Calculated properties

Compound; Symmetry; Method; Result
InRh5Sc2; Pbam, No. 55; r2SCAN; "ε″ (interband, 3 eV) 18; ε″ (interband, 5 eV) 8.1"
PbZn5Ce2; Cmcm, No. 63; r2SCAN; "color coordinate L* 76; a* coordinate in CIELAB color space 3; CIE b* 0.00; CIELAB chroma 3"
Y3FeIn2Al3; P-62m; r2SCAN; "number of electrons in occupied 5p states per In atom 2.4; indium 5p band centre (filled states only, Fermi level at zero) -2.23 eV; number of electrons in occupied 3p states per Al atom 2.3; aluminum 3p band centre (filled states only, Fermi level at zero) -2.91 eV"
Ba2Ca2BiSbO; I4mm; r2SCAN+rVV10; "V_zz(O) 0.45 ×10²¹ V/m²; EFG asymmetry parameter η at the O site 0.00; magnitude of e²qQ/h at the O site 0.280 MHz; frequency of the uppermost O NQR line 0.084 MHz"
K2MnSnTe4; I-42m; HSE06; computed bandgap 1.52 eV
In3ZnTi6; P2_1/m, No. 11; r2SCAN; Fermi-level density of states 0.43 per eV per atom
LaCuZn; P-62m; r2SCAN; "ε″ (interband, 3 eV) 7.7; ε″ (interband, 5 eV) 7.2"
TlNaRb2Br4; P2/m, No. 10; HSE06; computed bandgap 4.35 eV
La2S3; Pnma; r2SCAN+rVV10; "mean atoms-in-molecules (AIM) basin volume for La 20.7 Å³; mean atoms-in-molecules (AIM) basin volume for S 27.9 Å³"
Pt5NiMn4; Pmmm, No. 47; r2SCAN; "Fermi-level DOS including spin-orbit effects 0.49 per eV per atom; cohesive energy E_c including the spin-orbit interaction 4.93 eV/atom"
Mo3ZrMgO12; Pna2_1, No. 33; r2SCAN; "hole effective mass along [001] 6.3 m_0; m_h* along a 12 m_0; effective mass of holes in the b direction 28 m_0"
PdScSi2; Cmcm, No. 63; r2SCAN; "elastic stiffness C11 169 GPa; elastic stiffness C12 77.2 GPa; elastic stiffness C13 95.7 GPa; elastic stiffness C22 252 GPa; elastic stiffness C23 121 GPa; elastic stiffness C33 201 GPa"